Computed values

Calculations on the (112) surface of ScCu6Si2 in P4/mmm with DFT-r2SCAN yield an E$_{vac}$ − E$_F$ of 4.67 eV.

Calculations on rhombohedral ordered Ba$_{0.5}$Sr$_{0.5}$O in R$\bar{3}$m with r2SCANh yield a volume of 19.1 A^3/atom.

Calculations on tetragonal In$_2$TeSe$_2$ in I4$_1$md with r2SCAN+rVV10 yield a κ$_L$ along the highest-κ direction at room temperature (r2SCAN, BTE) of 1.23 W/mK.

Calculations on tetragonal Sr$_2$GaTaO$_6$ in I4/m with r2SCANh yield a calculated lowest direct bandgap of 5.50 eV, a density of 7.12 g cm⁻³ and an energy relative to competing phases of -37 meV atom⁻¹.

With DFT-HSE06, we obtain for trigonal MgZn$_2$P$_2$ in P$\bar{3}$m1 a calculated lowest direct bandgap of 2.20 eV.

With r2SCANh, of the electrons alone, at long wavelengths, we obtain for orthorhombic Ca$_3$In$_2$O$_6$ in Pmc2$_1$ an optical anisotropy Δn of 0.049 and a refractive index (RI) of 1.930.

Calculations on V7W in Im-3m with DFT-r2SCAN yield a width of the energy window where the principal components of Re ε differ in sign of 0.00 eV, a C* value in CIELAB colour space of 3, a perceptual lightness L* of 78, a CIELAB a* of -2, a b* of 2 and a smallest principal plasma frequency ħω_p of 5.20 eV.

Calculations on the (110) surface of Fe4CoAl in P4/mmm with DFT-r2SCAN yield an E$_{vac}$ − E$_F$ of 4.81 eV.